[DD-PBE0 on HSE06 geometries] hexagonal gallium mononitride, manganese replacing gallium neighboring a missing gallium atom, charge +2, spin 5/2, about Cs symmetry, nucleus: Ga with 4 N at 1.93 to 1.95 Å, 5.17 Å from the atom with the most spin (remark: a state with opposed spins is lower; the ground state is unsure): ⁶⁹Ga quadrupole coupling constant = 11.0 MHz, N↑ − N↓ in the atom's Voronoi cell = -0.004 electrons
[DD-PBE0 on HSE06 geometries] beta-Ga2O3 (C2/m), S on O's site next to Zn on Ga's site, charge 0, spin 1/2, on the Ga site with 4 O at a mean 1.84 Å and the O site with 3 Ga at a mean 1.91 Å, about Cs symmetry, nucleus: Ga with 5 O at 1.94 to 2.12 Å and 1 S at 2.32 Å, 2.32 Å from the atom with the most spin, mean of 2 alike (remark: this charge is never the stable one; the sign means little, as η is near 1): ⁶⁹Ga quadrupole coupling constant = -9.39 MHz